Computed values

[Boltzmann equation in r2SCAN+rVV10] Ag3SnTe3 (R-3): mean width of the phonons, as a share of their frequency, in r2SCAN with dispersion forces at 300 K = 11.5 %
[Boltzmann equation in r2SCAN+rVV10] ordered Ti2In0.5Al0.5N (#164): mean width of the phonons, as a share of their frequency, in r2SCAN with dispersion forces at 300 K = 0.5 %
[Boltzmann equation in r2SCAN+rVV10] CsCu3TiSe4 (P2), temperature: 300: mean width of the phonons, as a share of their frequency, in r2SCAN with dispersion forces at 300 K = 10.5 %
[Boltzmann equation in r2SCAN+rVV10] anti-Ruddlesden–Popper Ca4As2O: mean width of the phonons, as a share of their frequency, in r2SCAN with dispersion forces at 300 K = 8.1 %
[Boltzmann equation in r2SCAN+rVV10] ZrAsTe (#71): mean width of the phonons, as a share of their frequency, in r2SCAN with dispersion forces at 300 K = 0.6 %
[Boltzmann equation in r2SCAN+rVV10] thallium copper tin telluride (Tl2Cu2SnTe4) (#42): mean width of the phonons, as a share of their frequency, in r2SCAN with dispersion forces at 300 K = 10.5 %
[Boltzmann equation in r2SCAN+rVV10] Sb2Se2S (R-3m): mean width of the phonons, as a share of their frequency, in r2SCAN with dispersion forces at 300 K = 16.8 %